Simulation summary

At the HSE06 level, In8SiO14 in Pmc21, No. 26 shows a theoretical bandgap energy of 2.57 eV. At the phonons alone in r2SCAN, at 300 K level, LaZn2Al2 in I4/mmm shows an electron mean free path λ at 300 K (r2SCAN, with any SOC correction) of 13.4 nm and a phonon-limited electrical resistivity at 300 K (r2SCAN, including any spin-orbit correction) of 13.80 μΩ-cm. According to r²SCAN, Mg2Zn3SeS4 in Cm, No. 8 has a total magnetic moment per atom of 0.00 μ_B/atom. At the Boltzmann equation in r2SCAN, with Te's mass set to 32.1 level, Ag2BeSnTe4 in I-4 (temperature: 300, mass of: Te, mass: 32.1) shows a coherence fraction κC/(κP + κC) at 300 K from r2SCAN BTE calculations with one element's mass modified of 4.13 %, a relative weight of four-phonon processes in the scattering of heat-conducting phonons at 300 K after changing the mass of one atomic species (r2SCAN Boltzmann transport) of 22.4 %, a Λ50 at 300 K (phonon BTE, r2SCAN, mass of one element changed) of 97.6 nm, an a-axis lattice thermal conductivity κ_lat at 300 K with mass substitution on one element (r2SCAN, phonon BTE) of 1.85 W m⁻¹ K⁻¹, a κL along b at 300 K (r2SCAN, phonon BTE, modified mass for one element) of 1.85 W m⁻¹ K⁻¹ and a c-axis lattice thermal conductivity at 300 K from the Boltzmann transport equation in r2SCAN with the atomic mass of one element altered of 1.66 W m⁻¹ K⁻¹.